First-principles data

* cubic Ca3Pb [Pm-3m], geometry optimized at the r²SCAN level: r2SCAN + Boltzmann transport with a constant mean free path (remark: not checked against measurements; its Fermi surface is small, so slight doping could change this greatly; it has a gap, or nearly one, in some functional, so may be no metal; the lattice has imaginary phonons at 295 K in one or more functionals) transverse orbital magnetoresistance Δρ/ρ at Bλ = 100 T nm (averaged over three axes) 9.9 %, transverse orbital magnetoresistance Δρ/ρ at Bλ = 1000 T nm (averaged over three axes) 240 %, longitudinal orbital magnetoresistance Δρ/ρ at Bℓ = 100 T nm, averaged over three axes 5.7 %, longitudinal orbital magnetoresistance Δρ/ρ at Bℓ = 1000 T nm, averaged over three axes 30 %
* β1-Cu3Al [Fm-3m], r2SCAN structure: r2SCAN + Boltzmann transport with a constant mean free path (remark: not checked against measurements; the lattice has imaginary phonons at 295 K in one or more functionals) transverse orbital magnetoresistance Δρ/ρ at Bλ = 100 T nm (averaged over three axes) 0.70 %, transverse orbital magnetoresistance Δρ/ρ at Bλ = 1000 T nm (averaged over three axes) 17 %, longitudinal orbital magnetoresistance Δρ/ρ at Bℓ = 100 T nm, averaged over three axes 0.24 %, longitudinal orbital magnetoresistance Δρ/ρ at Bℓ = 1000 T nm, averaged over three axes 7.5 %
* hexagonal Ba5Ga5Pb [P-6m2], geometry optimized at the r²SCAN level: PBEsol + Boltzmann transport with a constant mean free path (remark: not checked against measurements) transverse orbital magnetoresistance Δρ/ρ at Bλ = 100 T nm (averaged over three axes) 1.9 %, transverse orbital magnetoresistance Δρ/ρ at Bλ = 1000 T nm (averaged over three axes) 46 %, longitudinal orbital magnetoresistance Δρ/ρ at Bℓ = 100 T nm, averaged over three axes 0.79 %, longitudinal orbital magnetoresistance Δρ/ρ at Bℓ = 1000 T nm, averaged over three axes 14 %
* hexagonal LuAuAl [P-62m], geometry optimized at the r²SCAN level: PBEsol + Boltzmann transport with a constant mean free path (remark: not checked against measurements) transverse orbital magnetoresistance Δρ/ρ at Bλ = 100 T nm (averaged over three axes) 1.8 %, transverse orbital magnetoresistance Δρ/ρ at Bλ = 1000 T nm (averaged over three axes) 40 %, longitudinal orbital magnetoresistance Δρ/ρ at Bℓ = 100 T nm, averaged over three axes 0.73 %, longitudinal orbital magnetoresistance Δρ/ρ at Bℓ = 1000 T nm, averaged over three axes 14 %
* tetragonal TaBe12 [I4/mmm], geometry optimized at the r²SCAN level: r2SCAN + Boltzmann transport with a constant mean free path (remark: not checked against measurements) transverse orbital magnetoresistance Δρ/ρ at Bλ = 100 T nm (averaged over three axes) 2.5 %, transverse orbital magnetoresistance Δρ/ρ at Bλ = 1000 T nm (averaged over three axes) 49 %, longitudinal orbital magnetoresistance Δρ/ρ at Bℓ = 100 T nm, averaged over three axes 1.2 %, longitudinal orbital magnetoresistance Δρ/ρ at Bℓ = 1000 T nm, averaged over three axes 26 %
* tetragonal ScNi4As2 [P4_2/mnm], geometry optimized at the r²SCAN level: r2SCAN with spin–orbit coupling + Boltzmann transport with a constant mean free path (remark: not checked against measurements) transverse orbital magnetoresistance Δρ/ρ at Bλ = 100 T nm (averaged over three axes) 3.5 %, transverse orbital magnetoresistance Δρ/ρ at Bλ = 1000 T nm (averaged over three axes) 62 %, longitudinal orbital magnetoresistance Δρ/ρ at Bℓ = 100 T nm, averaged over three axes 1.3 %, longitudinal orbital magnetoresistance Δρ/ρ at Bℓ = 1000 T nm, averaged over three axes 16 %
* LaPdGa6 [P4/mmm], r2SCAN structure: PBEsol + Boltzmann transport with a constant mean free path (remark: not checked against measurements) transverse orbital magnetoresistance Δρ/ρ at Bλ = 100 T nm (averaged over three axes) 4.7 %, transverse orbital magnetoresistance Δρ/ρ at Bλ = 1000 T nm (averaged over three axes) 91 %, longitudinal orbital magnetoresistance Δρ/ρ at Bℓ = 100 T nm, averaged over three axes 2.3 %, longitudinal orbital magnetoresistance Δρ/ρ at Bℓ = 1000 T nm, averaged over three axes 27 %
* filled skutterudite LaFe4P12, geometry optimized at the r²SCAN level: r2SCAN with spin–orbit coupling + Boltzmann transport with a constant mean free path (remark: not checked against measurements) transverse orbital magnetoresistance Δρ/ρ at Bλ = 100 T nm (averaged over three axes) 0.81 %, transverse orbital magnetoresistance Δρ/ρ at Bλ = 1000 T nm (averaged over three axes) 29 %, longitudinal orbital magnetoresistance Δρ/ρ at Bℓ = 100 T nm, averaged over three axes 0.50 %, longitudinal orbital magnetoresistance Δρ/ρ at Bℓ = 1000 T nm, averaged over three axes 13 %
* La3Te4 [I-43d], r2SCAN structure: PBEsol + Boltzmann transport with a constant mean free path (remark: not checked against measurements; without dispersion, so weakly bound layers or chains may lie too far apart) transverse orbital magnetoresistance Δρ/ρ at Bλ = 100 T nm (averaged over three axes) 0.89 %, transverse orbital magnetoresistance Δρ/ρ at Bλ = 1000 T nm (averaged over three axes) 18 %, longitudinal orbital magnetoresistance Δρ/ρ at Bℓ = 100 T nm, averaged over three axes 0.40 %, longitudinal orbital magnetoresistance Δρ/ρ at Bℓ = 1000 T nm, averaged over three axes 5.8 %
* CsCl-type LiAg [Pm-3m], geometry optimized at the r²SCAN level: HSE06 + Boltzmann transport with a constant mean free path (remark: not checked against measurements) transverse orbital magnetoresistance Δρ/ρ at Bλ = 100 T nm (averaged over three axes) 0.75 %, transverse orbital magnetoresistance Δρ/ρ at Bλ = 1000 T nm (averaged over three axes) 25 %, longitudinal orbital magnetoresistance Δρ/ρ at Bℓ = 100 T nm, averaged over three axes 0.085 %, longitudinal orbital magnetoresistance Δρ/ρ at Bℓ = 1000 T nm, averaged over three axes 1.2 %
* potarite (PdHg) [P4/mmm], r2SCAN structure: r2SCAN with spin–orbit coupling + Boltzmann transport with a constant mean free path (remark: not checked against measurements) transverse orbital magnetoresistance Δρ/ρ at Bλ = 100 T nm (averaged over three axes) 0.42 %, transverse orbital magnetoresistance Δρ/ρ at Bλ = 1000 T nm (averaged over three axes) 18 %, longitudinal orbital magnetoresistance Δρ/ρ at Bℓ = 100 T nm, averaged over three axes 0.096 %, longitudinal orbital magnetoresistance Δρ/ρ at Bℓ = 1000 T nm, averaged over three axes 2.6 %
* orthorhombic Rh4Pb5 [Fmmm], relaxed using the r2SCAN functional, a the shortest axis and c the longest: r2SCAN + Boltzmann transport with a constant mean free path (remark: not checked against measurements) transverse orbital magnetoresistance Δρ/ρ at Bλ = 100 T nm (averaged over three axes) 4.9 %, transverse orbital magnetoresistance Δρ/ρ at Bλ = 1000 T nm (averaged over three axes) 86 %, longitudinal orbital magnetoresistance Δρ/ρ at Bℓ = 100 T nm, averaged over three axes 2.5 %, longitudinal orbital magnetoresistance Δρ/ρ at Bℓ = 1000 T nm, averaged over three axes 28 %
* YAl2Ge2 [P-3m1], r2SCAN structure: HSE06 + Boltzmann transport with a constant mean free path (remark: not checked against measurements) transverse orbital magnetoresistance Δρ/ρ at Bλ = 100 T nm (averaged over three axes) 0.82 %, transverse orbital magnetoresistance Δρ/ρ at Bλ = 1000 T nm (averaged over three axes) 26 %, longitudinal orbital magnetoresistance Δρ/ρ at Bℓ = 100 T nm, averaged over three axes 0.57 %, longitudinal orbital magnetoresistance Δρ/ρ at Bℓ = 1000 T nm, averaged over three axes 24 %
* orthorhombic La3Pd4Si4 [Immm], relaxed using the r2SCAN functional, a the shortest axis and c the longest: LAK + Boltzmann transport with a constant mean free path (remark: not checked against measurements) transverse orbital magnetoresistance Δρ/ρ at Bλ = 100 T nm (averaged over three axes) 2.7 %, transverse orbital magnetoresistance Δρ/ρ at Bλ = 1000 T nm (averaged over three axes) 69 %, longitudinal orbital magnetoresistance Δρ/ρ at Bℓ = 100 T nm, averaged over three axes 0.98 %, longitudinal orbital magnetoresistance Δρ/ρ at Bℓ = 1000 T nm, averaged over three axes 17 %
* Ti3Pt5 [Ibam], r2SCAN structure, axes a < c < b: r2SCAN with spin–orbit coupling + Boltzmann transport with a constant mean free path (remark: not checked against measurements) transverse orbital magnetoresistance Δρ/ρ at Bλ = 100 T nm (averaged over three axes) 1.7 %, transverse orbital magnetoresistance Δρ/ρ at Bλ = 1000 T nm (averaged over three axes) 51 %, longitudinal orbital magnetoresistance Δρ/ρ at Bℓ = 100 T nm, averaged over three axes 0.77 %, longitudinal orbital magnetoresistance Δρ/ρ at Bℓ = 1000 T nm, averaged over three axes 15 %
* orthorhombic Au2Ga [Cmc2_1], DFT-r2SCAN optimised structure, a0 < c0 < b0: LAK + Boltzmann transport with a constant mean free path (remark: not checked against measurements) transverse orbital magnetoresistance Δρ/ρ at Bλ = 100 T nm (averaged over three axes) 4.0 %, transverse orbital magnetoresistance Δρ/ρ at Bλ = 1000 T nm (averaged over three axes) 97 %, longitudinal orbital magnetoresistance Δρ/ρ at Bℓ = 100 T nm, averaged over three axes 2.0 %, longitudinal orbital magnetoresistance Δρ/ρ at Bℓ = 1000 T nm, averaged over three axes 34 %